First-principles data

Calculations on Cu2Ga (space group P-3m1, #164) with r2SCAN yield a mean atomic volume of 12.5 Å³/atom.